Calculated properties

compound; space group; system; theory; remark; result
In₂PAs; P3m1; -; HSE06; -; calculated E_g (direct) 0.655 eV
YLuAl₂O₆; R3; -; PBE; -; directionally averaged hole effective mass (harmonic mean) 0.936 m0
CoPt₂Ni; Cm; -; PBEsol; -; net magnetization 0.8 Bohr magnetons per atom
MgZnO2; P3m1; -; MACE-MPA-0+D3(BJ) (machine-learned potential); -; V/N 12 A^3/atom
GePb₃; P4̄m2; -; PBE+D3(BJ); doubtful; mean Fermi velocity ⟨v_F⟩ 5.518 10⁵ m/s
TaNb₂VO₁₀; Pm; -1.2% uniaxial strain along [010]; PBE; -; "unit cell dimension a 4.000 Å; lattice parameter b 3.747 Å; unit cell dimension c 12.84 Å; density ρ 4.985 g/cm^3; average nearest-neighbour interatomic distance 1.827 Å; minimum distance from Ta to its nearest neighbors 1.843 Å"
NbTiReWS₈; Pmm2; -; LDA; -; near-Fermi-level density of states (DOS, window half-width ≈ 0.4 eV) 0.475 states/eV per atom
Ag₂CuSn; Pmm2; -; vdW-DF-cx; -; E_f 0.0 eV per atom